First-principles data

| Compound | Case | Theory | Remark | Result |
|---|---|---|---|---|
| aqueous scission of the indium–nitrogen bond in In(NH₂)₂(NH₃)-NHIn(NH₂)₂(NH₃) (a molecular model for InN) by HF in the presence of H₃O⁺ | pathway with the new ligand coordinating to the metal first, 3 additional explicit waters, preformed etchant complex at 1 mol/L | ωB97M-V/C-PCM//B3LYP-D4 | this method missed its lab check; the change with temperature is unreliable; the metal has fewer neighbors than in many solids, so may react far more easily than its film; the metal may hold too few waters; ωB97M-V's barriers on metals are below measured ones; forms with a further bridge, which can be much lower, were left out | log10(k_Eyring/s⁻¹) per bond at 80 °C with 1 mol/L pre-associated etchant 0.4 |
| HF₂⁻ attack on a Si(OSiH₃)(OH)₂-OSiH₃ cluster representing SiO₂ with Si–O bond rupture in aqueous medium | 1 further explicit water, etchant at 1 mol/L, associative path | LC-ωPBE-D3(BJ)/SMD//B3LYP-D4 | this method missed its lab check; the change with temperature is unreliable; with so few waters the barrier may be far off | base-10 logarithm of the per-bond Eyring rate in s⁻¹ at 80 °C and an etchant concentration of 1 mol L⁻¹ 4.2 |
| cleavage of the Si–N bond in the silicon nitride model cluster Si(NHSiH₃)F₂-NHSiH₃ by aqueous HF₂⁻ in the presence of NH₄⁺ | with 3 extra water molecules treated explicitly, 1 mol L⁻¹ preassembled etchant, via an associative pathway | r²SCAN-D4/SMD//B3LYP-D4 | this method missed its lab check; the change with temperature is unreliable; ωB97M-V's Si-N barriers are far below those from measured etch rates | log10(k_Eyring/s⁻¹) per bond at 80 °C with 1 mol/L pre-associated etchant 6.7 |
| Ge-O bond scission of GeF₃-OSi(OH)₃ by water in aqueous solution, as a cluster model of Ge silicate | 3 additional explicit water molecules, pure water, associative mechanism | ωB97M-V/C-PCM//B3LYP-D4 | this method missed its lab check; the change with temperature is unreliable | base-10 logarithm of the per-bond Eyring rate (s⁻¹) in neat water at 80 °C 4.4; base-10 logarithm of the per-bond Eyring rate (s⁻¹) in neat water at 160 °C 5.8 |